First-principles data

## orthorhombic CoPd3 (Cmmm)
HISS results
D(E) averaged from about 0.2 eV below to about 0.2 eV above E_F: 0.338 states/eV per atom
spin polarization around the Fermi energy: -42.99 %
highest spin magnetic moment among all atomic sites: 2.565 μ_B
experiment: CoPd3 (phase not stated): ordered moment = 1.92 μB (for Co, neutron diffraction)

## TaPdTe4 (Cm), +0.5% biaxial strain in the (100) plane
rev-vdW-DF2 results
D(E) averaged from about 0.2 eV below to about 0.2 eV above E_F: 0.542 states/eV per atom
energy relative to the unstrained structure: 0.362 meV atom⁻¹
average in-plane stress (tensile positive): 0.483 GPa

## trigonal ZrNbSe2Te2 (P-3m1), on the lattice of ZrTiSe2Te2
rev-vdW-DF2 results
D(E) averaged from about 0.2 eV below to about 0.2 eV above E_F: 0.677 states/eV per atom
G_VRH: 28.02 GPa
Hill-averaged Young's modulus: 68.06 GPa
single-crystal elastic constant C11: 93.76 GPa
single-crystal elastic constant C12: 20.15 GPa
single-crystal elastic constant C13: 19.41 GPa

## gamma-CuTi-type TiAg
LDA results
D(E) averaged from about 0.2 eV below to about 0.2 eV above E_F: 0.524 states/eV per atom

## orthorhombic HfV2C2 (Immm)
WC results
D(E) averaged from about 0.2 eV below to about 0.2 eV above E_F: 0.342 states/eV per atom

## monoclinic Fe2Rh3Pt2 (C2/m), on the lattice of Ir2Rh3Pt2
HSE06 results
D(E) averaged from about 0.2 eV below to about 0.2 eV above E_F: 0.421 states/eV per atom
spin polarization around the Fermi energy: -14.90 %
highest spin magnetic moment among all atomic sites: 3.675 μ_B

## tetragonal Ag5Li3 (P4/mmm), at 12 GPa
PBEsol results
D(E) averaged from about 0.2 eV below to about 0.2 eV above E_F: 0.314 states/eV per atom

## Sr2Os4GeP3 (Amm2), at 12 GPa
N12 results
D(E) averaged from about 0.2 eV below to about 0.2 eV above E_F: 0.361 states/eV per atom

## cubic YAgCuPb (F-43m)
HSE12s results
D(E) averaged from about 0.2 eV below to about 0.2 eV above E_F: 0.268 states/eV per atom
Fermi velocity averaged over the Fermi surface: 9.912 10⁵ m/s

## tetragonal Os4Ni5 (I4/mmm)
r2SCAN results
D(E) averaged from about 0.2 eV below to about 0.2 eV above E_F: 1.160 states/eV per atom
G_VRH: 135.2 GPa
Hill-averaged Young's modulus: 351.8 GPa
single-crystal elastic constant C11: 498.1 GPa
single-crystal elastic constant C12: 142.5 GPa
single-crystal elastic constant C13: 226.6 GPa

## monoclinic Mo3Se4Te2 (Cm), at 4.5 GPa
LDA results
D(E) averaged from about 0.2 eV below to about 0.2 eV above E_F: 0.590 states/eV per atom

## Ba2LiAg3In4 (P-4m2)
PBEsol+D3(BJ) results
D(E) averaged from about 0.2 eV below to about 0.2 eV above E_F: 0.732 states/eV per atom